HfTeSe (C2/m), -1.5% biaxial strain in the (100) plane
functional: r2SCAN+D3(BJ)
maximum distance from Te to its first-shell neighbors: 2.879 Å
strain along the (100) plane normal: 0.697 %

Li2GeSe2Te (Imm2), +3% biaxial strain in the (001) plane
functional: DFT-r2SCAN
maximum distance from Te to its first-shell neighbors: 2.880 Å
strain along the (001) plane normal: -3.518 %